Simulation summary

Calculations on the Co-Hf-Ga compound Co$_{4}$HfGa$_{3}$ (Im-3m) with DFT (PBEsol) yield a volume of 12.4 Å³ per atom.
With PET-OMAD-S (machine-learned potential), we obtain for In3AlP2Sb2 (Cm) a volume of 28.2 Å³ per atom.